crystal & symmetry & system & functional & relative increase in electron-phonon resistivity with temperature at 300 K in r²SCAN (spin-orbit correction included, if any) [% per K] \\
\hline
rhombohedral magnesium hafnium nitride (Mg₂HfN₂) & R3̄m & spin-orbit: if heavy & Ziman's formula (on r2SCAN's electron-phonon coupling, with PBEsol's spin-orbit correction) & 0.482 \\
rhombohedral Sc₄As₃Te & R3̄m & spin-orbit: if heavy & Ziman's formula (on r2SCAN's electron-phonon coupling, with PBEsol's spin-orbit correction) & 0.383 \\
ScPt2Al & P63/mmc & spin-orbit: if heavy & Ziman's formula (on r2SCAN's electron-phonon coupling, with PBEsol's spin-orbit correction) & 0.367 \\
TiP-type hafnium phosphide & - & spin-orbit: if heavy & Ziman's formula (on r2SCAN's electron-phonon coupling, with PBEsol's spin-orbit correction) & 0.374 \\
YThN2 & I41/amd & spin-orbit: if heavy & Ziman's formula (on r2SCAN's electron-phonon coupling, with PBEsol's spin-orbit correction) & 0.433 \\
tetragonal Mg₆GeSb & P4/nmm & spin-orbit: if heavy & Ziman's formula (on r2SCAN's electron-phonon coupling, with PBEsol's spin-orbit correction) & 0.370 \\
monoclinic thorium protactinium carbide (Th₃PaC₄) & C2/m & spin-orbit: if heavy & Ziman's formula (on r2SCAN's electron-phonon coupling, with PBEsol's spin-orbit correction) & 0.410 \\
TiSiTe & P4/nmm & spin-orbit: if heavy & Ziman's formula (on r2SCAN's electron-phonon coupling, with PBEsol's spin-orbit correction) & 0.406 \\